With SevenNet-0 (machine-learned potential), we obtain for MgInBr2Cl (P4/mmm) (+3% uniaxial strain along [110]) a mean atomic volume of 29.0 Å³/atom.
With PET-OMat-S+D3(BJ) (machine-learned potential), we obtain for GaAl2N3 (I-4m2) (ε_biax = -1% in the (001) plane) a mean atomic volume of 10.7 Å³/atom.